Calculated properties

When TiNi5Ge [Amm2] is calculated with r2SCAN, the average volume per atom is 11 Å³ per atom.
We ran r2SCAN on Mn₂CoGa intermetallic [Imm2, no. 44] and found that its average volume per atom is 13 Å³ per atom.
When RbAgSnBi₂ intermetallic [Pnma, no. 62] is calculated with r2SCAN, the average volume per atom is 37 Å³ per atom.
We ran r²SCAN+U on Mn3Fe9O16 [Cm] and found that its average volume per atom is 11 Å³ per atom.
We ran r²SCAN+U on the nickel molybdenum oxide Ni₂MoO₆ [P1, no. 1] and found that its average volume per atom is 13 Å³ per atom.
We ran r2SCAN on the barium lanthanum copper arsenide Ba₃LaCuAs₄ [Pmmn, no. 59] (nonmagnetic calculation) and found that its average volume per atom is 31 Å³ per atom.
We ran r²SCAN+U on DyNiPtO4 [P-1] and found that its average volume per atom is 12 Å³ per atom.
We ran r2SCAN on the zirconium boride ZrB₈ [R3̄m, no. 166] and found that its average volume per atom is 8 Å³ per atom.
When C₃O₂ [I4̄m2, no. 119] (nonmagnetic calculation) is calculated with r²SCAN+rVV10, the average volume per atom is 7 Å³ per atom.
When Cu3ZnTe4 [P3m1] is calculated with r²SCAN+rVV10, the average volume per atom is 25 Å³ per atom.
We ran r²SCAN+rVV10 on the gold scandium tin sulfide Au₂Sc₂SnS₄ [Cm, no. 8] and found that its average volume per atom is 21 Å³ per atom.
When the manganese titanium nitride Mn₃TiN₃ [P4/nmm, no. 129] is calculated with r2SCAN, the average volume per atom is 10 Å³ per atom.
We ran r²SCAN+rVV10 on the titanium tin oxide TiSn₂O₄ [P4₂/mbc, no. 135] (nonmagnetic calculation) and found that its average volume per atom is 15 Å³ per atom.
We ran r2SCAN on CuAgC [P-3] and found that its average volume per atom is 13 Å³ per atom.
When Fe₂TaGa intermetallic [Fm3̄m, no. 225] is calculated with r2SCAN, the average volume per atom is 13 Å³ per atom.
When the ruthenium vanadium oxide Ru₂VO₇ [P2₁/c, no. 14] is calculated with r²SCAN+rVV10, the average volume per atom is 10 Å³ per atom.